First-principles data

ωB97X-D3(BJ) run on the gas-phase silylation WOCl4 + SiH4 → WO(SiH3)Cl3 + HCl finished: W-Si distance (new bond in the first product) = 2.57 Å, W-Si Mayer bond order (new bond in the first product) = 0.90, Hirshfeld charge on the W in the first product = 0.58 e, H-Cl distance (new bond in the second product) = 1.28 Å, H-Cl Mayer bond order (new bond in the second product) = 0.99